Calculated properties

Formula  Space group  Method  D(E) averaged from about 0.4 eV below to about 0.4 eV above EF [states/eV per atom]
C3 Ge1 Si2  No. 8  DFT-LDA  0.201